First-principles data

4-layer stack of InSe in AbbA BccB CaaC AccA stacking, atomic planes listed from the bottom, A/B/C for anions and a/b/c for cations | HSE06 on r²SCAN+rVV10 geometries (remark: not checked against measurements) | CBM weight on layer 1 from the bottom: 18 % | CBM weight on layer 2 from the bottom: 31 % | CBM weight on layer 3 from the bottom: 32 % | CBM weight on layer 4 from the bottom: 20 %
the gas-phase ligand exchange WH2Cp2 + Zn(C2H5)2 → WH(C2H5)Cp2 + ZnH(C2H5) | ωB97M-V//ωB97X-D3(BJ) (remark: not checked against measurements; part of the path wasn't followed, so the barrier may be higher) | activation enthalpy ΔH‡ at 298 K relative to separated reactants (singlet pathway): 124.7 kJ mol⁻¹
a-InGaZnO4 cooled at a rate of 3 × 10¹² K/s, O atom (bonded to 2 In, 1 Ga and 1 Zn; 3.98 Å from the defect) at interstitial H (charge -1; as a hydroxyl; nearest metals Zn at 2.4 Å, Ga at 2.5 Å, In at 2.6 Å, In at 2.7 Å and Zn at 3.0 Å) | DFT-r2SCAN (remark: not checked against measurements; a learned potential made the glass; it may ionize in a larger cell; metals trap two of the electrons, and in HSE06 such forms are almost never as stable as charge +1; includes a lasting rearrangement of the glass; without the cell's charged background, about 0.2 eV higher per unit of positive charge; with the core hole its sign may differ) | initial-state O 1s core-level shift (CLS) from the mean O binding energy in the defect-free film: 0.53 eV | O 1s binding energy shift without final-state effects, relative to the same atom in the absence of the defect: 0.17 eV
hafnium disilicide (space group #63), Si self-interstitial (Si_{i}) | r²SCAN + dilute-defect thermodynamics (remark: not checked against measurements) | low-temperature effective formation energy at exact stoichiometry: 3.62 eV
alpha-GeTe (space group R3m), Ti on Ge's site | DFT-HSE06 (remark: spin-orbit coupling matters here, and is left out; less sure for a partly filled d or f shell; this method missed its lab check) | transition level ε(+/0) measured from the VBM: 0.20 eV | transition level ε(+/0) measured down from the CBM: 0.53 eV
reaction AlH2(CH3)(a) → AlH(CH3)(a) + H(a) on Al-terminated γ-TiAl(110) | RPBE//rev-vdW-DF2 (remark: this method puts whole depositions too far uphill) | reaction energy for separately adsorbed reactants and products: -0.43 eV
gas-phase reaction Al(N(CH3)2)2(MeCp) → Al(N(CH3)2)(MeCp) + N(CH3)2 | a collision-limit estimate on PBE0-D3(BJ) with Lindemann falloff (remark: not checked against measurements) | decadic logarithm of the maximum rate coefficient in s⁻¹ at 300 °C in 100 Pa of N2: -10.0
the gas-phase reaction Si3H8 → SiH3SiSiH3 + H2 | r²SCAN+rVV10//PBE0-D3(BJ) (remark: not checked against measurements) | 298 K enthalpy of reaction: 237.6 kJ mol⁻¹
bare Cu(111) slab, reaction Ru(dmbd)(CO)3 → Ru(dmbd)(CO)2* + CO* (Ru(dmbd)(CO)3 = tricarbonyl(2,3-dimethylbutadiene)ruthenium) at a full inhibitor layer of acetylacetone (enol) (bound by Hacac → C5H7O2* + ½ H2; 2.7 per nm²), less one molecule per cell,, supercell area 1.48 nm², p_gas = 10 Pa | transition-state theory on r²SCAN+rVV10 (remark: not checked against measurements; from a constrained structure, not a true saddle; the inhibitors move aside, over an unknown barrier; the product can fall back, so it assumes a further step that takes 1 s; with estimated vibrations) | log10 of the net rate per site in s⁻¹ at 150 °C, for this reaction in the absence of competing ones: -0.5 | log10 of the net rate per site in s⁻¹ at 250 °C, for this reaction in the absence of competing ones: -3.5 | log10 of the net rate per site in s⁻¹ at 350 °C, for this reaction in the absence of competing ones: -5.6
V_O plus 2 N replacing 2 neighboring O, near the a-Al2O3/a-InGaZn4O7 heterointerface, z = 0.1 Å into amorphous Al2O3, with z = 0 at interface 1 | DFT-r2SCAN (remark: one site in one model; one charge is only metastable; the defect moves or rebonds away from this site; includes a wider rearrangement of the stack; the same calculation in HSE06 missed its lab check) | +2/+1 CTL referenced to the VBM of amorphous InGaZn4O7: 1.34 eV
aqueous cleavage of the Si-O bond of Si(OH)-O at a bridgehead of the cage Si(OSiH2O)3SiH (a cluster model of SiO2) by HF, 3 additional explicit water molecules, 1 M etchant, associative mechanism | r²SCAN-D4/SMD//B3LYP-D4 (remark: this method missed its lab check; in ωB97M-V/SMD it lies below a neighboring minimum, so is no barrier from that side) | free-energy change from the separated reactants to the second transition state (Si–O bond scission accompanied by hydrogen transfer) at 25 °C: 38.6 kJ mol⁻¹
hexagonal La2O3 (space group P-3m1), vacancy of O, in its lowest form at each charge | DFT-HSE06 (remark: not checked against measurements) | minimum principal component of the elastic dipole tensor, charge state +2, Fermi level at the valence band maximum (positive for expansion): 1.4 eV | intermediate principal value of the force dipole tensor (elastic dipole, positive for dilation of the crystal) in the +2 charge state, EF at the valence band top: 1.4 eV | largest principal value of the elastic dipole tensor in charge state +2 with the Fermi level at the VBM (positive for lattice expansion): 3.4 eV
second intermediate in the aqueous cleavage of the Hf-O bond of Hf(OH)2F-OHf(OH)3 (a cluster model of HfO2) by H2O2 (keeping its O-O bond), 3 further explicit waters, etchant at 1 mol/L, a path on which the metal first binds the new group; at this point: with the bond whole and a new group other than water on the metal | ωB97M-V/SMD//B3LYP-D4 | Hf(central)–O(leaving) Wiberg index: 0.46 | central Hf atomic charge (IAO): 1.81 e | leaving-oxygen IAO charge: -0.82 e
β-silicon nitride, Si-site Zn (ZnSi), charge 0, spin 1, about Cs symmetry, nucleus: Si with 4 N at 1.66 to 1.76 Å, 3.52 Å from the atom with the most spin, mean of 2 alike | DFT-HSE06 | spin-up minus spin-down electron count in the atom's Voronoi cell: 0.001 electrons | atomic s spin population ρs (PAW sphere): -0.001 electrons | integrated p spin density inside the atomic PAW sphere: -0.001 electrons | d-orbital spin population in the atom's PAW sphere: 0.002 electrons
gaseous (3-dimethylaminopropyl)dimethylindium (InMe2(dmp)), C atom (bonded to 3 H and N; one of 2 alike), single molecule in vacuum | RPBE ΔSCF on r²SCAN+rVV10 geometries (remark: its lab check passed, but lacked some of these elements) | C 1s XPS binding energy on the vacuum scale with single-line experimental calibration: 291.56 eV | ΔBE(C 1s) vs. gas-phase CH4 (reference C bonded to 4 H): 0.72 eV
Cl⁺ fragment ion production via e⁻ + YCl3(OH2) → YCl2(OH2) + Cl⁺ + 2e⁻ in the gas phase | PBE0-D3(BJ)//ωB97X-D3(BJ) (remark: not checked against measurements) | thermochemical reaction threshold ΔE(0 K): 18.49 eV
organosilicate glass (SiCOH) with CH2 as a quarter of its bridges (modelled as Si32C16O48H32), one NH3 molecule, at one cell's bottleneck, in a ring of 9 Si, 3 C and 6 O atoms, centred 2.07 Å from the nearest atom of the undisturbed glass, closest contact H to O 1.94 Å | transition-state theory on r²SCAN+rVV10 (remark: not checked against measurements; the glass is a bond-switching model; uncertain by an order of magnitude or more; a real film may be far more permeable) | decadic logarithm of the gas permeability coefficient in mol·m⁻¹·s⁻¹·Pa⁻¹ for that cell at infinite dilution and 200 °C: -18.7 | decadic logarithm of the gas permeability coefficient in mol·m⁻¹·s⁻¹·Pa⁻¹ for that cell at infinite dilution and 400 °C: -17.4
hydroxyl-terminated monoclinic HfO2(-111) with 2.3 terminal and 2.3 bridged OH per nm², band of the O-H stretch of hydrogen-bonded OH bonded to two Hf (one mode per cell) at the reacting site after the step O-H* + SiMe3Cl → O-SiMe3* + HCl, lateral cell size 1.3 nm² | rev-vdW-DF2 (remark: the product may have lower forms) | average bond length for the stretching mode: 0.994 Å
ZrO2 (monoclinic, (001) orientation) on SiO2 (amorphous), model's 23 O atoms bonded to two Zr and one Si in the amorphous SiO2 in a stack | PBEsol on HSE06 geometries (remark: atoms' shifts narrowly missed their lab check; one small model of the interface; includes this model's interface dipole) | mean initial-state O 1s binding-energy shift (relative to the mean line inside the monoclinic ZrO2): 0.09 eV | lowest initial-state O 1s binding-energy shift (relative to the mean line inside the monoclinic ZrO2): -0.32 eV | highest initial-state O 1s binding-energy shift (relative to the mean line inside the monoclinic ZrO2): 0.63 eV
Al(CH3)3F* → Al(CH3)2F* + CH3* on Ru(0001) | RPBE//rev-vdW-DF2 (remark: a bond is so stretched that an adsorbate may be little more than its pieces; a pose with a barely broken bond is lower; a reactant or product has no intact minimum) | reaction barrier measured from the adsorbed reactant: 0.04 eV
α-quartz SiO2 (space group P3221), S on O's site, net spin 0 μB at charge +2 and 1 μB at charge +1 | DD-r²SCAN (remark: it has rearranged away from the named sites; the same atoms are lower as another defect; a lower electronic state was found; one vibration describes it poorly; such values missed their lab check) | Huang–Rhys factor in charge state +2, starting from the geometry of charge state +1: 60 | effective phonon frequency ħΩ for charge state +2 in the +2/+1 configuration coordinate diagram: 40 meV | Huang–Rhys factor in charge state +1, starting from the geometry of charge state +2: 220 | effective phonon frequency ħΩ for charge state +1 in the +2/+1 configuration coordinate diagram: 17 meV | PL FWHM (0 K, electron capture, initial charge +2): 0.79 eV
amorphous Ta2O5 with 4.7 OH per nm², reaction O-H* + HfCl4 → O-HfCl3* + HCl at a full inhibitor layer of acetic acid (bound by AcOH + OH* → C2H3O2* + H2O; 3.9 per nm²), less one molecule per cell,, 1.27 nm² cell | rev-vdW-DF2//r²SCAN+rVV10 (remark: not checked against measurements; one patch of a glass that a learned potential made; the slab has a lower form) | transition-state energy referenced to the reactants at infinite separation: -1.27 eV | barrier height measured from the adsorbed state: 0.43 eV | change in transition-state energy on inhibition, inhibited minus uninhibited, most favourable site on each surface: -0.13 eV
substitutional Zn at a site 4.6 Å below the Nb(110) surface | rev-vdW-DF2 | perpendicular height of zinc measured from the outermost atoms of the clean surface: -4.57 Å | Zn displacement from the ideal lattice site: 0.01 Å | minimum Zn–Nb interatomic distance: 2.84 Å | partial charge on Zn from Bader analysis: -0.59 e | max. host atom displacement: 0.06 Å
gas-phase reaction Ti(NMe2)3(NiPr2) → Ti(NHiPr)(NMe2)3 + propene | ωB97M(2)//PBE0-D3(BJ) (remark: not checked against measurements) | ΔH‡_298K for a single step: 282.2 kJ mol⁻¹